Calculated properties

## nickel monoaluminide [Pm-3m], randomly distributed substitutional Ta on Al sites, 2.8 per 100 lattice sites, or 6% of the Al sites, begun with parallel moments
DFT (PBEsol) results
shortest Ta–Ta distance: 2.94 Å
minimum interatomic distance r_min for Ta-Al pairs: 2.84 Å
minimum interatomic distance r_min for Ta-Ni pairs: 2.48 Å
shortest Al–Al distance: 2.78 Å
minimum interatomic distance r_min for Al-Ni pairs: 2.46 Å
shortest Ni–Ni distance: 2.81 Å